Calculated properties

formula & symmetry & method & density of states within about 0.4 eV of the Fermi level [states/eV per atom] \\
\hline
La9In3O2 & P-3m1 & MS-PBEl & 0.899 \\